First-principles data

Crystal	Case	Theory	Index of refraction of the film at 216 nm	216 nm k value of the film
O3-NaCrO<sub>2</sub>	gap: HSE06, wavelength: 216, period: 87, width: 26, height: 131	r2SCAN+U with the gap of HSE06, with independent particles	2.38	0.40